crystal, symmetry, functional, density [g/cm³], energy above competing phases [meV/atom], cohesive energy [eV/atom]
Ge4P3H7, No. 146, r2SCAN meta-GGA, 2.55, 84, 2.94